formula, case, method, remark, result
"free-standing ZrO2 slab (parent phase: polar orthorhombic Pca21, orientation: (111), cation layers: 2)", "polar axis c, with 4 H2O taken up on each face per 46 Å² cell", PBEsol on r²SCAN+rVV10 geometries, not checked against measurements; includes the effect of the field from its faces' net charge, "slab energy in excess of the bulk crystal and free H2O at 0 K, divided by the total area of both surfaces -0.358 J m⁻²; formation energy relative to monoclinic P21/c bulk and gas-phase H2O at 0 K -203.3 meV per cation"
a free-standing (101) film of 8 cation layers cut from polar orthorhombic (Pca21) Hf0.5Zr0.5O2, "polar axis c, Hf and Zr in alternate planes, with 1 × (O replaced by NH) on each face per 37 Å² cell", r²SCAN+rVV10, not checked against measurements; includes the effect of the field from its faces' net charge, "slab excess energy over the bulk crystal and isolated NH3 and H2O at 0 K, divided by the combined area of both faces 2.632 J m⁻²; excess energy over the bulk monoclinic (P21/c) polymorph and free NH3 and H2O molecules at 0 K 794.5 meV per cation; reaction energy ΔE per replacement of O with NH on the pristine film, consuming NH3 and releasing H2O (negative if favourable) 0.977 eV"
"free-standing HfO2 slab (parent phase: polar orthorhombic Pca21, orientation: (111), cation layers: 5)", "polar axis c, at +1.5% biaxial strain, bare", r²SCAN+rVV10, not checked against measurements; includes the effect of the field from its faces' net charge, "slab excess energy over the equally strained bulk, divided by the combined area of both faces 1.791 J m⁻²; E_rel (ref. bulk m-phase, P21/c, at zero strain) 580.3 meV per cation"